Simulation summary

We ran HSE06 hybrid DFT on Mn at an interstitial site (Mn_i) in tungstenite (tungsten(IV) sulfide) (P63/mmc) and found that its shortest Mn–S separation, defect charge +2 is 2.47 angstrom and its shortest Mn–S separation, defect charge +1 is 2.47 angstrom.